(100)-oriented ordered In0.2Ga0.8As surface [Imm2], slab thickness = 8.3 Å
functional: DFT-PBE
theoretical band gap: 1.05 eV
experimental value: In0.2Ga0.8As (alloy, F-43m): band gap 1.13 eV (film, 300 K, direct; epitaxial single crystal on (100) GaAs, n = 1e17-1e18 cm-3, electroreflectance)

(001)-oriented rocksalt NZr surface [Fm-3m], slab thickness = 6.9 Å
functional: SevenNet-l3i5 (machine-learned potential)
surface energy: 1.22 J/m²